DFT results

C4H10Cl2N10Zn (space group C2/c) (at 8 GPa) was studied in HISS (remark: doubtful), where its hole effective mass (harmonic mean over directions) equals 3.724 m0.
RbFeF<sub>6</sub> (space group R-3, rhombohedral) was studied in PBEsol, where its elastic constant C<sub>13</sub> equals 6.55 GPa, its elastic constant C<sub>33</sub> equals 37.14 GPa, its elastic constant C<sub>44</sub> equals 4.79 GPa, its Hill-averaged Poisson ratio equals 0.292, its isotropic aggregate V<sub>P</sub> equals 2.768 km/s and its S-wave velocity of the polycrystalline material equals 1.499 km/s.